r2SCAN predicts that Fe4NiAl5 (P4/mmm) (remark: doubtful: it relaxed to a cell whose proportions differ from the given one's by over 8%) has an elastic constant C44 of 90.98 GPa and a largest spin moment on one atom of 2.053 μB.
HSE06 predicts that a (11-20)-oriented surface of Hf4ZnAlN2 (P-6m2) (6.4 Å film) has a density of states within about 0.2 eV of the Fermi level of 0.390 states/eV per atom.
LDA gives the (100) surface of In2GaPSb2 (I-4m2) (6.6 Å film) (remark: doubtful: the gap is so narrow that the bands may be crossed or inverted) a calculated band gap of 0.1 eV.
r²SCAN+D3(BJ) predicts that a sheet of TaMoReS6 (Cm) (1 layer) has a cleavage energy of 0.4 J/m2.
PBEsol gives ZrTa2WC4 (C2/m) a density of states within about 0.4 eV of the Fermi level of 0.354 states/eV per atom, a shear modulus (Hill average) of 211.2 GPa, a Young's modulus (Hill average) of 520.8 GPa, a Poisson's ratio (Hill average) of 0.233, a longitudinal speed of sound in a polycrystal of 6.885 km/s and a transverse speed of sound in a polycrystal of 4.062 km/s.
LDA gives a (0001)-oriented surface of TaZn3 (P63/mmc) (15.5 Å film) a work function of 4.6 eV.
LDA predicts that a Ba dopant on a K site in K2Ag2GeS4 (Fddd) (1 in 8) has a calculated widest gap near the Fermi level of 1.173 eV and a calculated gap between filled and empty levels of 0.000 eV.
HSE06 predicts that Ti10PdPt (C2/m) has a formation energy of -0.3 eV/atom.